Calculated properties

Formula	Symmetry	System	Theory	Result
silver niobium sulfide (Ag3NbS4)	P-43m	T/K = 300	r2SCAN+rVV10	lattice thermal conductivity 2.1 W m-1 K-1; lattice thermal conductivity κl in the absence of isotopic disorder 2.1 W m-1 K-1; lattice thermal conductivity of a polycrystal with 100 nm grains 1.2 W m-1 K-1; thermal diffusivity α (lattice only) 1.5 mm²/s; CV 1.41 MJ/(m³ K); anharmonic phonon line width in % of frequency (heat-capacity-weighted average) 3.5
Sr2CaUO6	P21/c	holes	HSE06+SOC	thermopower S with 1e+18 carriers/cm³ at 900 K 810 uV/K; thermopower S with 1e+19 carriers/cm³ at 900 K 612 uV/K; thermopower S with 1e+20 carriers/cm³ at 900 K 413 uV/K; thermopower S with 1e+21 carriers/cm³ at 900 K 216 uV/K
L12 NbRu3	Pm-3m	-	r2SCAN	bulk resistivity at room temperature 13.0 μΩ·cm
La2O2Te (lanthanum oxytelluride)	P6_3/mmc	T/K = 300	r2SCAN	frequency at 50% cumulative lattice thermal conductivity 60 cm^-1; frequency at 90% cumulative lattice thermal conductivity 108 cm^-1